Calculated properties

compound & space group & method & result & experiment \\
\hline
4H diamond (C) & P6$_3$/mmc & DFT (PBE) & ρ 3.494 g/cc; average distance from each atom to its closest neighbor 1.545 Å; cell length a 2.519 Å; unit-cell edge length c 8.308 Å; avg. NN distance at the C site (4 neighbors) 1.548 Å & C (lonsdaleite (hexagonal diamond), P63/mmc): density = 3.51 g/cm³ (calculated density) \\
Co$_2$Al & P-3m1 & vdW-DF & magnetic moment 0.70 Bohr magnetons per atom & - \\
Hg$_2$SbCl & R3m & DFT (PBE) & average volume per atom 36.0 Å3/atom & - \\
B2 NbRu & Pm-3m & DFT (PBEsol) & ρ 10.44 g/cc; average distance from each atom to its closest neighbor 2.716 Å; cell length a 3.137 Å; avg. NN distance at the Ru site (8 neighbors) 2.716 Å & a = 3.185 Å (β austenite, B2, high-temperature phase) \\